{"compound": "tetragonal SnZnCu2S4", "space_group": "I-42m, No. 121", "system": "arsenic substitutional on tin (As_Sn), 1 in 4", "method": "PET-MAD-S 1.6 (machine-learned potential)", "substitution energy [eV]": 1.58}